{"compound": "trigonal W₂HfS₂Se₂Te₂", "space_group": "#156", "method": "rev-vdW-DF2", "heat of formation [eV per atom]": -0.6}
{"compound": "hexagonal Co₃Si", "space_group": "#194", "method": "DFT-PBEsol", "heat of formation [eV per atom]": -0.3}
{"compound": "TlCaSbBr6", "space_group": "P312", "method": "DFT-HSE06", "calculated min. direct gap [eV]": 3.614, "hole eff. mass (directional harmonic avg.) [m_0]": 1.309}
{"compound": "Sr3As2", "space_group": "R-3c", "method": "TASK", "calculated energy band gap [eV]": 2.5}
{"compound": "trigonal AgAuNiSb", "space_group": "#156", "method": "DFT-HSE06", "heat of formation [eV per atom]": 0.2}
{"compound": "monoclinic RuPN", "space_group": "#14", "method": "N12", "calculated energy band gap [eV]": 0.0}
{"compound": "Ag4Al", "space_group": "R-3m", "method": "DFT-PBEsol", "elastic constant C33 [GPa]": 189.8, "elastic constant C44 [GPa]": 31.39, "νH": 0.364, "longitudinal sound velocity vl (polycrystalline) [km/s]": 4.159, "polycrystalline shear wave velocity [km/s]": 1.922, "Debye temperature (elastic) [K]": 253.5}
{"compound": "tetragonal Mn₄CoNi₁₅", "space_group": "#123", "method": "SOGGA", "near-Fermi-level density of states (DOS, window half-width ≈ 0.4 eV) [states/eV per atom]": 1.154, "spin polarization near the Fermi level [%]": -9.27, "largest atomic spin magnetic moment [μB]": 3.165}
{"compound": "orthorhombic Ni₂CuSn", "space_group": "#38", "method": "SevenNet-0 (machine-learned potential)", "incompressibility [GPa]": 152}
{"compound": "Ti3Co13", "space_group": "P-6m2", "system": "at 16 GPa", "method": "SOGGA", "near-Fermi-level density of states (DOS, window half-width ≈ 0.4 eV) [states/eV per atom]": 1.134, "spin polarization near the Fermi level [%]": -32.53, "largest atomic spin magnetic moment [μB]": 1.525}
{"compound": "Ba5Mg", "space_group": "P4/mmm", "method": "DFT-r2SCAN", "incompressibility [GPa]": 9}
{"compound": "tetragonal RbSbV₂O₆", "space_group": "#121", "system": "P = 6 GPa", "method": "WC", "calculated energy band gap [eV]": 0.0}
{"compound": "cubic Sc₂RuIr", "space_group": "#225", "method": "DFT (LDA)", "volume per atom [Å^3/atom]": 16}
{"compound": "tetragonal Ba₂Ag₄InSi₃", "space_group": "#115", "method": "DFT-r2SCAN", "heat of formation [eV per atom]": -0.2}
{"compound": "CsRbCdFeH6", "space_group": "P3m1", "method": "DFT (LDA)", "effective mass of electrons [m_0]": 1.49}
{"compound": "Ca2Ni2O5", "space_group": "P4/mmm", "method": "WC", "near-Fermi-level density of states (DOS, window half-width ≈ 0.2 eV) [states/eV per atom]": 0.723}
{"compound": "tetragonal barium titanium selenide", "space_group": "#99", "method": "SOGGA", "heat of formation [eV per atom]": -1.4}
{"compound": "trigonal Cr₂PdTe₆", "space_group": "#162", "system": "under uniaxial strain of +0.5% in the [112̄0] direction", "method": "OFR2", "magnetic moment per atom [Bohr magnetons per atom]": 0.6}
{"compound": "Pb4Zn4Se2Te3S3", "space_group": "Pm", "system": "on the lattice of Pb4Sn4Se2Te3S3", "method": "DFT-HSE06", "remark": "doubtful: a control may not isolate what it is meant to, or may not be quite as described", "calculated energy band gap [eV]": 1.2}
{"compound": "TlC4O2F2", "space_group": "P-1", "system": "-0.75% uniaxial strain along [010]", "method": "DFT-r2SCAN", "effective mass of electrons [m_0]": 1.07}
{"compound": "WRu4Ag3", "space_group": "I4/mmm", "method": "optB88-vdW", "near-Fermi-level density of states (DOS, window half-width ≈ 0.2 eV) [states/eV per atom]": 1.279}
{"compound": "Rh7Ni2", "space_group": "P-31m", "method": "DFT-PBEsol", "elastic constant C13 [GPa]": 153.2, "elastic constant C33 [GPa]": 507.7, "elastic constant C44 [GPa]": 130.4, "largest atomic spin magnetic moment [μB]": 0.097, "νH": 0.278, "longitudinal sound velocity vl (polycrystalline) [km/s]": 6.267}
{"compound": "orthorhombic GaAlPAs", "space_group": "#25", "system": "under biaxial strain of -2% in the (001) plane", "method": "DFT-PBEsol", "calculated energy band gap [eV]": 0.9}
{"compound": "rhombohedral CrP₂Se₆", "space_group": "#146", "system": "under biaxial strain of -3% in the (0001) plane", "method": "rev-vdW-DF2", "calculated energy band gap [eV]": 0.0}
{"compound": "monoclinic CsH₃Zn₂S₂O₁₀", "space_group": "#12", "method": "DFT-r2SCAN", "calculated energy band gap [eV]": 4.8}
{"compound": "rhombohedral Pb₅SnZnSe₇", "space_group": "#160", "system": "under uniaxial strain of +2% in the [0001] direction", "method": "PET-OMAD-S (machine-learned potential)", "volume per atom [Å^3/atom]": 27}
{"compound": "rock-salt HgSe", "space_group": "Fm-3m", "measured": "HgSe (F-43m): formation enthalpy -59.5 kJ/mol (298 K)", "method": "RPA@r2SCAN", "heat of formation [eV per atom]": -0.1}
{"compound": "tetragonal Ti₂Co₃Al", "space_group": "#123", "method": "DFT-r2SCAN", "magnetic moment per atom [Bohr magnetons per atom]": 0.4}
{"compound": "LaInS2", "space_group": "R-3m", "system": "+3% biaxial strain in the (0001) plane, other dimensions held", "method": "evGW0@r2SCAN", "calculated min. direct gap [eV]": 2.938}
{"compound": "monoclinic InAl₂PSb₂", "space_group": "#8", "method": "DFT-r2SCAN", "calculated energy band gap [eV]": 0.9}
{"compound": "hexagonal CaPtO₃", "space_group": "#182", "method": "DFT-PBEsol", "heat of formation [eV per atom]": -1.6}
{"compound": "monoclinic C₂H₈BrN", "space_group": "#12", "method": "HSE06+D3", "calculated min. direct gap [eV]": 6.313, "hole eff. mass (directional harmonic avg.) [m_0]": 1.970}